First-principles data

When an O atom (bonded to 1 In, 1 Ga and 2 Zn; 3.96 Å from the defect) at an O vacancy (charge 0; the missing O was bonded to 2 In, 1 Ga and 1 Zn; nearest metals Zn at 1.8 Å, Ga at 1.9 Å, In at 2.6 Å, In at 2.6 Å and Ga at 3.3 Å) in InGaZnO4 in a low-density amorphous state at 4.75 g/cm³ is calculated with HSE06 on r²SCAN geometries (remark: such values missed their lab check; a learned potential made the glass), the ¹⁷O NMR quadrupolar coupling parameter C_Q is -2.75 MHz.